Computed values

| compound | case | functional | remark | result |
|---|---|---|---|---|
| gallium nitride (GaN) | Ge replacing N (Ge_N), charge +1, spin 1, about C3v symmetry, nucleus: Ga with 3 N at 1.94 Å and 1 Ge at 2.26 Å, 2.26 Å from the atom with the most spin | PBEsol on HSE06 geometries | - | ⁶⁹Ga quadrupolar coupling constant CQ -2.33 MHz; atomic spin population (Voronoi partitioning) 0.005 electrons |
| underdense amorphous InGaZnO4 of density 5.24 g/cm³ | O atom (neighbours Zn at 1.90 Å (which has 4 O), In at 2.06 Å (5 O), In at 2.11 Å (4 O); 2.69 Å from the defect) at an O vacancy holding one H (charge 0; as H on metal; the missing O was bonded to 1 In, 1 Ga and 1 Zn; nearest metals Ga at 1.7 Å, Zn at 1.9 Å, Zn at 2.9 Å, In at 3.1 Å and In at 3.6 Å) | HSE06 on r²SCAN geometries | not checked against measurements; a learned potential made the glass; it may ionize in a larger cell | contact hyperfine parameter for O-17 -110 MHz; principal value of A(¹⁷O) with the smallest magnitude -100 MHz; ¹⁷O hyperfine principal value (intermediate in magnitude) -101 MHz; principal ¹⁷O HFCC (largest in magnitude) -130 MHz |
| SiCl3 adsorbed on Si-terminated tetragonal MoSi2(112) precovered with 7.3 N per nm² | 1.24 nm² cell | r²SCAN+rVV10//rev-vdW-DF2 | the same calculation in rev-vdW-DF2 missed its lab check on clean surfaces; the surface itself rearranges; the layer rearranges into a lower form than its reference; may include a further rebuilding of the surface | E_f [HCl(g)/SiH4(g)/H2(g) reference] -3.14 eV |
| MIM structure with a monoclinic HfO2(010) dielectric and TiN(001) electrodes | O vacancy (4.3 Å into the monoclinic HfO2(010) from the electrode's outer plane; nearest its centre are Hf at 2.1 Å, Hf at 2.1 Å and O at 2.4 Å) in a stack | PBEsol on r²SCAN geometries | atoms' shifts narrowly missed their lab check; one small model of the interface; the stack has a lower, rebuilt form; includes a wider rearrangement of the stack | defect-induced Hf 4f BE shift without final-state effects (one atom 2.1 Å from the defect center, lower signed value of the 2 site types there) 0.05 eV; defect-induced ΔEB(Hf 4f) (initial state, one atom 2.1 Å from the defect center, higher of 2 distinct values there) 0.11 eV; initial-state shift in the 1s binding energy of one oxygen atom caused by the defect centered 2.4 Å away 0.14 eV; initial-state shift in the 4f binding energy of one hafnium atom caused by the defect centered 2.7 Å away -0.10 eV; defect-induced O 1s core-level binding energy shift (initial-state approximation, mean of 2 atoms at 2.8 Å from the defect centre) 0.08 eV; initial-state shift in the 1s binding energy of one oxygen atom caused by the defect centered 2.9 Å away -0.15 eV |